DFT results

Formula  Case  Functional  Remark  Molecular adsorption energy (negative if bound) [eV]
OH-terminated amorphous SiO2 (4.1 OH nm⁻²)  H2O adsorbed on a full inhibitor layer of ethanol (bound by EtOH + OH* → C2H5O* + H2O; 3.4 per nm²), surface cell area 1.45 nm²  HSE06-D3(BJ)//r2SCAN+rVV10  r2SCAN+rVV10 missed its lab check on layers' densities and losses; one patch of a glass that a learned potential made; the slab has a lower form  -0.53